| formula | space group | case | method | result |
|---|---|---|---|---|
| B6 Cr1 Ti2 (11-21) surface | No. 191 | - | r2SCAN | adsorption energy of H by r2SCAN -0.82 eV; adsorption energy of Cl by r2SCAN -1.60 eV; adsorption energy of H less that of Cl by r2SCAN 0.78 eV |
| Au13 Pd3 (311) surface | No. 12 | slab: large | r2SCAN | adsorption energy of H by r2SCAN -0.19 eV; adsorption energy of OOH by r2SCAN 4.191 eV; adsorption energy of H less that of OOH by r2SCAN -4.38 eV |
| Mn4 Ni15 Pd1 (115) surface | No. 123 | - | r2SCAN | adsorption energy of H by r2SCAN -0.70 eV; adsorption energy of CO by r2SCAN -2.049 eV; adsorption energy of H less that of CO by r2SCAN 1.35 eV |
| NbO | Pm-3m | (100) surface | r2SCAN | adsorption energy of H by r2SCAN -0.595 eV |
| Ir6 La4 O19 (110) surface | No. 197 | - | r2SCAN | adsorption energy of H by r2SCAN -1.65 eV; adsorption energy of CH3 by r2SCAN -0.49 eV; adsorption energy of H less that of CH3 by r2SCAN -1.16 eV |
| α-ThSi2-type LaSi<sub>2</sub> (112) surface | - | slab: large | r2SCAN | adsorption energy of H by r2SCAN -0.026 eV; adsorption energy of CO by r2SCAN -0.61 eV; adsorption energy of H less that of CO by r2SCAN 0.58 eV |
| CeNi2Cu2Al | Cmmm | (110) surface | r2SCAN | adsorption energy of H by r2SCAN -0.91 eV; adsorption energy of CH3 by r2SCAN -0.13 eV; adsorption energy of H less that of CH3 by r2SCAN -0.77 eV |
| Mn4Fe3Al | C2/m | (112) surface, slab: large | r2SCAN | adsorption energy of H by r2SCAN -0.862 eV; adsorption energy of CO by r2SCAN -2.13 eV; adsorption energy of H less that of CO by r2SCAN 1.27 eV |
| Pd13 Si2 | No. 2 | - | r2SCAN | adsorption energy of H by r2SCAN -0.72 eV |
| C2 Hf1 Ta1 (110) surface | No. 123 | - | r2SCAN | adsorption energy of H by r2SCAN 0.159 eV |
| Cd1 O4 V2 (311) surface | No. 227 | - | r2SCAN | adsorption energy of H by r2SCAN -0.82 eV |
| In3 K1 Pt1 (101) surface | No. 62 | - | r2SCAN | adsorption energy of H by r2SCAN -0.29 eV |
| rock-salt HfC (100) surface | No. 225 | - | r2SCAN | adsorption energy of H by r2SCAN -0.52 eV; adsorption energy of CH3 by r2SCAN 0.51 eV; adsorption energy of H less that of CH3 by r2SCAN -1.03 eV |
| Ge3 Zr5 (10-10) surface | No. 193 | slab: large | r2SCAN | adsorption energy of H by r2SCAN -1.39 eV |
| WPt2 | Immm | (110) surface, slab: large | r2SCAN | adsorption energy of H by r2SCAN -0.54 eV |
| Ge1 Ir3 (101) surface | No. 140 | - | r2SCAN | adsorption energy of H by r2SCAN -0.615 eV |